First-principles data

* ordered Hf0.25Zr0.75O2 (space group I-42m): r²SCAN (remark: doubtful: it includes the strain energy of another functional's geometry) excess enthalpy over a mechanical mixture of P42/nmc HfO2 and P42/nmc ZrO2 0.805 meV per atom
* FeCoB2 (space group Amm2), (010) surface, 5.7 Å film: GGA-PBE magnetic moment per atom 0.46 μB per atom
* ordered Hf0.75Zr0.25Se2 (space group P2/m), sheet, 1-layer slab: HSE06@PBE electron affinity 4.67 eV
* germanium disulphide-II(110) surface, d_slab = 9.8 Å: RPBE E_vac − E_VBM 6.57 eV
* hafnium germanate (space group Cmmm): GGA-PBEsol (remark: doubtful: it includes the strain energy of another functional's geometry) E_form -2.64 eV atom⁻¹
* MnBi2Se2Te2 (space group R-3m), sheet, 1 layer: LDA cleavage energy 0.29 J/m2
* InGaPSb (space group R3m), neutral V_{In} center, 28-atom supercell, elemental reference states: GGA-PBE formation energy 0.74 eV
* MoW2O9 (space group Cmmm): PBE+U (remark: doubtful) electron effective mass m* 0.25 m0